Computed values

We ran LDA on a free-standing 2D crystal of Sb1 Sc1 Sn1 Te4 (remark: doubtful) and found that its conduction band minimum below the vacuum level is 3.98 eV. We ran SCAN on a free-standing 2D crystal of Br1 Ge2 P1 and found that its conduction band minimum below the vacuum level is 4.38 eV. We ran rSCAN on a sheet of BiTeCl and found that its conduction band minimum below the vacuum level is 4.21 eV. We ran r²SCAN on a sheet of GeInSbTe4 (remark: doubtful) and found that its conduction band minimum below the vacuum level is 4.94 eV. We ran r²SCAN on a free-standing 2D crystal of Ga1 In1 S2 (strained -1% along both in-plane axes) (remark: doubtful) and found that its conduction band minimum below the vacuum level is 4.28 eV. When a free-standing 2D crystal of S3 Se1 Ti2 (uniaxial ε = -2% along the shortest lattice translation) is calculated with r²SCAN, the conduction band minimum below the vacuum level is 5.85 eV. When a free-standing 2D crystal of Al2 S1 Se1 is calculated with PBEsol (remark: doubtful), the conduction band minimum below the vacuum level is 4.08 eV. We ran HSE06 on a free-standing 2D crystal of Bi1 Ge1 Sb1 Te4 (strained -1% along both in-plane axes) (remark: doubtful) and found that its conduction band minimum below the vacuum level is 4.16 eV. When a sheet of WSe2 is calculated with LAK, the conduction band minimum below the vacuum level is 3.64 eV. We ran RPBE on a free-standing 2D crystal of Bi2 Sb2 Se1 Te5 (uniaxial strain of +3% parallel to the shortest primitive vector, no Poisson relaxation) and found that its conduction band minimum below the vacuum level is 4.57 eV. When a free-standing 2D crystal of lead bromide (PbBr2) is calculated with r²SCAN, the conduction band minimum below the vacuum level is 4.11 eV. We ran LDA on a free-standing 2D crystal of S3 Sb4 Se1 Te2 (uniaxial ε = +1% along the shortest lattice translation) (remark: doubtful) and found that its conduction band minimum below the vacuum level is 4.70 eV.